Calculated properties

Q: What does rev-vdW-DF2 give for the dissociation of adsorbed CH$_3$C(CH)CH$_3$ into adsorbed CH$_3$C(C)CH$_3$ and H on W(110) (remark: not checked against measurements)?
A: The ΔE$_r$ (each adsorbed species calculated separately) is -0.51 eV.